First-principles data

amorphous 62.6Al2O3-37.4HfO2 (mol%); r2SCAN with HSE06's shift (remark: a learned potential made the glass); calculated Tauc bandgap Eg 5.95 eV; refractive index (633 nm) 1.802
a-Si45N55 (2.413 g/cm3); r2SCAN+rVV10 (remark: a learned potential made the glass); Young's modulus E 174 GPa; average bond length 1.782 angstrom; formation energy relative to the pure elements -0.921 eV atom⁻¹; hydrostatic pressure -6.1 GPa
a-Zr0.64Hf0.16Al0.12Si0.08O0.871N0.713; r2SCAN+rVV10 (remark: a learned potential made the glass); mass density ρm 5.923 g/cc; Young's modulus E 153 GPa; average number of nearest neighbors per cation 5.71; average bond length 2.108 angstrom; formation energy relative to the pure elements -2.63 eV atom⁻¹
amorphous 90.7SiO2-9.3Li2O (mol%); r2SCAN with HSE06's shift (remark: a learned potential made the glass); calculated Tauc bandgap Eg 7.18 eV; refractive index (633 nm) 1.494
a-Hf0.5Y0.25Al0.17Si0.08O0.822N0.646; r2SCAN with HSE06's shift (remark: a learned potential made the glass); calculated Tauc bandgap Eg 3.58 eV; refractive index (633 nm) 2.250
amorphous Si70P16Mg14 oxide; r2SCAN with HSE06's shift (remark: a learned potential made the glass); calculated Tauc bandgap Eg 7.18 eV; refractive index (633 nm) 1.497
amorphous Si73Al15Sr12 oxide; r2SCAN (remark: a learned potential made the glass); dielectric constant κ (static) 5.98
a-Si54N25H21 (2.555 g/cm3); r2SCAN+rVV10 (remark: a learned potential made the glass); Young's modulus E 143 GPa; average atomic coordination 3.69; average bond length 2.011 angstrom; formation energy relative to the pure elements -0.303 eV atom⁻¹; hydrostatic pressure 4.6 GPa
a-Si49Ge20Te31; r2SCAN (remark: a learned potential made the glass); dielectric constant κ (static) 15.5
amorphous 65ZrO2-21SiO2-14MgO (mol%); r2SCAN (remark: a learned potential made the glass); dielectric constant κ (static) 16.8
a-Si20C51H29 (2.230 g/cm3); r2SCAN+rVV10 (remark: a learned potential made the glass); Young's modulus E 155 GPa; average atomic coordination 3.65; average bond length 1.760 angstrom; formation energy relative to the pure elements 0.237 eV atom⁻¹; hydrostatic pressure 3.8 GPa
a-Si47C19H34 (2.219 g/cm3); r2SCAN+rVV10 (remark: a learned potential made the glass); Young's modulus E 109 GPa; average bond length 2.094 angstrom; formation energy relative to the pure elements 0.116 eV atom⁻¹; hydrostatic pressure 3.5 GPa
amorphous Sb30Ga23Te47; r2SCAN with HSE06's shift (remark: a learned potential made the glass); refractive index (1550 nm) 4.548
amorphous 29.9Ga2O3-57.1SnO2-13ZnO (mol%); r2SCAN+rVV10 (remark: a learned potential made the glass); mass density ρm 6.075 g/cc; Young's modulus E 129 GPa; average number of nearest neighbors per cation 5.32; average bond length 2.000 angstrom; formation energy relative to the pure elements -1.85 eV atom⁻¹
a-Ge11Sb10Te65Se14; r2SCAN with HSE06's shift (remark: a learned potential made the glass; this method failed a lab check: Tauc gap, between like materials); calculated Tauc bandgap Eg 0.734 eV
amorphous 74.2GeO2-22.7TiO2-3.1Nb2O5 (mol%); r2SCAN+rVV10 (remark: a learned potential made the glass); mass density ρm 3.768 g/cc; Young's modulus E 51.2 GPa; average number of nearest neighbors per cation 4.34; average bond length 1.790 angstrom; formation energy relative to the pure elements -2.11 eV atom⁻¹